orthorhombic CoICl (#33); r2SCAN+U+rVV10; electron effective mass: 5.40 m_0
ScZr2AlN (P4/mmm); r2SCAN; Sc–N nearest-neighbor distance: 2.18 Å; Zr–N nearest-neighbor distance: 2.23 Å; Zr–Al nearest-neighbor distance: 3.12 Å